Compound & Space group & Theory & Net magnetic moment [μB/atom] \\
\hline
ZnCl$_2$ & R-3m & r²SCAN+rVV10 & 0.0 \\